{"formula": "SnPb2SiO8", "sg": "P2/m", "xc": "r2SCAN", "directionally averaged hole effective mass (harmonic mean) [m_e]": 2.437}
{"formula": "AgGa₅Te₈", "sg": "#111", "xc": "PBEsol", "remark": "doubtful: the gap is so narrow that the bands may be inverted", "directionally averaged hole effective mass (harmonic mean) [m_e]": 0.573}
{"formula": "MgCd₂C₃N₆", "sg": "#12", "xc": "MGGAC", "directionally averaged hole effective mass (harmonic mean) [m_e]": 0.914}
{"formula": "ZrPt2S2Se4", "sg": "Cm", "xc": "BEEF-vdW", "directionally averaged hole effective mass (harmonic mean) [m_e]": 0.860}
{"formula": "Ag2ZnHfTe4", "sg": "I-42m", "xc": "PBEsol", "directionally averaged hole effective mass (harmonic mean) [m_e]": 0.938, "Hill-averaged shear modulus G_H [GPa]": 8.89, "isotropic Young's modulus in the Voigt–Reuss–Hill (VRH) scheme [GPa]": 25.14, "c11 [GPa]": 58.87, "c12 [GPa]": 48.28}
{"formula": "BaSrZnSeO₆", "sg": "#216", "xc": "sX-LDA", "directionally averaged hole effective mass (harmonic mean) [m_e]": 1.301}
{"formula": "MgGeTe₂", "sg": "#166", "xc": "TASK", "directionally averaged hole effective mass (harmonic mean) [m_e]": 0.976}
{"formula": "ZrGeO4", "sg": "I41md", "xc": "PBEsol", "directionally averaged hole effective mass (harmonic mean) [m_e]": 1.744}